Calculated properties

Calculations on elemental bromine (space group Cmce) (at 2 GPa) with r2SCANh yield a calculated band gap of 2.50 eV.

With PBEsol, we obtain for CoPtNi6 (space group P-6m2) a formation energy of 0.01 eV per atom.

Calculations on Ni4ZnO8 (space group R-3m) with r2SCAN yield a volume of 10.5 Å³ per atom.

With AM05, we obtain for Hf8Ni (space group I4/mmm) a density of states within about 0.2 eV of the Fermi level of 1.506 states/eV per atom.

Calculations on In4Al3As4P3 (space group R3m) with r2SCAN yield a lattice constant a of 4.122 Å, a lattice constant c of 70.94 Å, a density of 4.451 g/cm³, a mean distance to the nearest neighbour of 2.496 Å, a shortest distance from P to its first shell of neighbours of 2.357 Å and a longest distance from P to its first shell of neighbours of 2.571 Å.

Calculations on Hf2BiAs (space group R-3m) with HSE06 yield a bulk modulus of 108 GPa.

With MACE-MPA-0 (machine-learned potential), we obtain for Sr2FeNbO6 (space group I4/m) (remark: not the ground state) a volume of 13.1 Å³ per atom.

With TPSS, we obtain for an isolated sheet of antimony(III) sulfide (-0.8% uniaxial strain along a shortest lattice vector) an ionization potential of 5.52 eV.